DFT results

According to harmonic transition-state theory on rev-vdW-DF2, the reaction Cu(dmap)2* → Cu(CH3N(CH3)CH2C(CH3)O)(dmap)* + H* on Al/Cu-terminated η2-CuAl(001) (axes b < c < a) (dmap: 1-dimethylamino-2-propoxide) (remark: this method missed its lab check on barriers; it probably has a faster way to split) has a 200 °C forward rate constant, log10(k/s⁻¹) of -3.3, a 300 °C forward rate constant, log10(k/s⁻¹) of -0.2, a 400 °C forward rate constant, log10(k/s⁻¹) of 2.0, a log₁₀(k_−1/s⁻¹), reverse step, per site with θ = 1 for each reacting adsorbate, T = 300 °C of 4.4 and a log10 of the reactive uptake coefficient per gas-surface collision at T = 300 °C of 0.0.

At the PBEsol ΔSCF on r2SCAN+rVV10 geometries level, a surface Hf atom (bonded to 6 O, and to Cl of the adsorbate; 1.3 Å below the adsorbate-free surface's top heavy atom) beside reacted SiH3Cl (split into SiH3 (on O) and Cl (on Hf)) on HfO₂ (amorphous, 6.7 surface OH per nm²) (coverage = 0.84/nm2) (remark: its lab check passed, but had no case like this; one small patch, and a learned potential made the glass; other products may be lower; less sure for a transition metal in a compound) shows a ΔE_B(Hf 4f7/2) relative to the substrate line of 0.80 eV.

At the DD-RSH-CAM level, Cl at an interstitial site (Clᵢ) in C-type lanthanum oxide shows a closest chlorine–oxygen distance, charge state +1 of 1.86 angstrom.

According to r2SCAN ΔSCF, the Cu-Se pair (Cu_Ga–Se_As) in zinc-blende gallium arsenide (F-43m) (charge -1, atom: Cu with 3 As at 2.35 Å and 1 Se at 2.46 Å, part of the defect) (remark: such values missed their lab check, which had only other elements; one k-point can split like atoms by about 0.3 eV) has a Cu 2p binding energy minus that of copper substituting for gallium in charge state -2 of 0.27 eV, an initial-state term of ΔE_B(Cu 2p) (reference: Cu on the Ga site, defect charge -2) of 0.12 eV and a Cu 2p XPS shift due to final-state effects (referenced to copper substituting for gallium in the -2 charge state) of 0.15 eV.

According to HSE06, the fluorine-on-oxygen substitutional defect in InGaZnO₄ (amorphous) (averaged over sites) (remark: a learned potential made the glass; not checked against measurements; some of the neutral vacancies are shallow in r2SCAN, and may ionise in a larger cell) has a Fermi level, counted upwards from the conduction band minimum, at which the ion takes two electrons and parts into a neutral O vacancy and a distant ion (charge +1) of 0.57 eV.

According to r2SCAN+rVV10, the reaction Si-C + CH3OH → Si-OCH3 + H-C of one molecule with one Si-C bond in hydrogenated amorphous silicon carbide (SiC:H) with 42% H (modelled as Si40C44H60) (at one 1.89 Å bond picked for a low product, with the attacked Si bonded to 4 C, and the leaving C to 1 H and 3 Si at angles of 84°, 113° and 116° to the bond, with the molecule beside it, before it reacts) (remark: the glass is a bond-switching model) has a separation between the Si under attack and the departing C of 1.89 angstrom, a distance between the attacked Si and the O of the molecule of 4.96 angstrom, an O–H distance (O from the molecule, H the transferred atom) of 0.97 angstrom and a leaving C–transferred H separation of 5.04 angstrom.

At the rev-vdW-DF2//r2SCAN+rVV10 level, PH₃ on a Ge(100)-(2×1) slab whose dimers each hold one SH and one H, with all SH on the same side of the row (associative (non-dissociative) adsorption at 0.78 nm⁻²) (remark: not checked against measurements) shows an energy of adsorption, negative when adsorption is favorable of -0.21 eV.

According to r2SCAN, an O atom (bonded to 4 Zn; 3.69 Å from the defect) at an O vacancy (charge 0; the missing O was bonded to 1 Ga and 2 Zn; nearest metals Zn at 1.6 Å, Zn at 1.6 Å, Ga at 1.6 Å, Zn at 3.2 Å and Zn at 3.4 Å) in amorphous Ga-Zn mixed oxide with a molar Ga-to-Zn ratio of 1:5 (remark: such values missed their lab check; a learned potential made the glass) has a NQCC C_Q for ¹⁷O of 2.25 MHz and a η_Q of 0.73.